When SiCl4 adsorbed on fluorinated anatase TiO2(001), with 4.7 terminal F per nm² (molecular adsorbate, areal density 0.78 nm⁻²) is calculated with r2SCAN+rVV10 (remark: the real surface's reconstruction is left out), the shortest interfacial Cl-Ti bond, adsorbate Cl to substrate Ti is 2.42 Å, the shortest interfacial Si-O bond, adsorbate Si to substrate O is 1.66 Å and the largest change in Si–Cl bond distance upon adsorption is 0.269 Å.
We ran rev-vdW-DF2 on MoCl5 adsorbed on TiN(111), with a full layer of O in the places of the next N (coverage 1.08 per nm², intact) (remark: an idealized termination; a bond of the surface opens) and found that its shortest interfacial Cl-Ti bond, adsorbate Cl to substrate Ti is 2.37 Å.